Calculated properties

Calculations on Ba2BiScO6 (Fm-3m) with r2SCAN yield an enthalpy of formation of -2.7 eV atom⁻¹.